| Crystal | Symmetry | Functional | Remark | Energy of mixing from HfMoCN and HfWCN in the P3m1 structure [meV/atom] |
|---|---|---|---|---|
| Hf3MoW2C3N3 | P31m, #157 | r²SCAN | doubtful: it includes the strain energy of another functional's geometry | -0.887 |